DFT results

1. Ge1 Hf1 O4 in P4/nbm, no. 125, neutral vacancy on the germanium sublattice, 48-atom cell, μ_i = μ_i(pure element): WC (remark: doubtful: it includes the strain energy of another functional's geometry) formation energy 11.47 eV
2. tetragonal scheelite BiVO4 in I41/a, (101) surface, 14.0 Å film: PBEsol+U electron affinity 3.40 eV
3. Cl1 Hg2 O1 in C2/c, no. 15, neutral vacancy on the mercury sublattice (5-fold site), 32 atoms per supercell: HISS calculated widest gap near the Fermi level 2.309 eV, calculated gap between filled and empty levels 2.309 eV
4. Bi1 Pd9 V2 in P4/mmm, no. 123: r2SCAN (remark: doubtful) density of states within about 0.4 eV of the Fermi level 0.735 states/eV per atom, spin polarisation near the Fermi level 44.35 %
5. Ge1 Nb2 Ni2 Si1 in Pmc2₁, no. 26: PET-OMat-S (machine-learned potential) lowest optical phonon at the zone centre (negative if imaginary) 95.24 cm⁻¹
6. InGaAl2P2Sb2 in Cm, (010) surface, 10.4 Å film: PBEsol+D3(BJ) calculated smallest direct gap 0.880 eV
7. CsPO2H2 in Pnma, Si substituting for P, 1 in 8: r2SCAN net spin moment of the cell 1 μB, largest spin moment on one atom 0.244 μB
8. Mo3 Nb4 Ru7 in P2/m, no. 10, substitutional tungsten on the molybdenum site (8-fold site), 1-in-6 replacement: TASK density of states within about 0.4 eV of the Fermi level 0.564 states/eV per atom
9. In1 Sn1 in Pmmn, no. 59, substitutional zinc on the indium site, 12.5% Zn substitution: PBEsol (remark: doubtful: the k-mesh, or the interpolation on it, may be too coarse) lattice constant a 3.622 Å, lattice constant b 4.281 Å, lattice constant c 6.577 Å
10. Cr1 Cs2 F6, (110)-oriented film, roughly 13 Å in thickness, outermost F sites occupied by H: PBEsol magnetic moment 0.22 μB/atom
11. Pb2 Sr1 Te3 in P3̄m1, no. 164, neutral vacancy on the tellurium sublattice (next to 6 Pb), 24 atoms per supercell: r2SCANh calculated widest gap near the Fermi level 1.366 eV, calculated gap between filled and empty levels 1.366 eV
12. C5 Si4 Sn1 in P3m1, no. 156: HSE06 calculated widest gap near the Fermi level 1.795 eV, calculated gap between filled and empty levels 1.795 eV
13. Ga1 Ni1 Zr1(101̄0) surface in P6̄2m, no. 189, t_film = 11.8 Å: HSE06 (remark: doubtful: it includes the strain energy of another functional's geometry) surface energy 2.29 J/m2
14. Ba2 Ir2 Si1 Sn1 in P4mm, no. 99: HSE06 density of states within about 0.4 eV of the Fermi level 0.478 states/eV per atom
15. Co2 Si3 Ti2 Zr1 in Cmcm, no. 63: HSE06 calculated band gap 0.00 eV
16. Pt1 Ru2 Si6 Zr6 in Immm, no. 71: PET-OMAD-S (machine-learned potential) volume 16.5 Å³/atom